Computed values

Q: What does r2SCAN with spin-orbit coupling give for As2 Hg1 Sn1 in No. 122?
A: The r2SCAN+SOC band gap is 0.03 eV.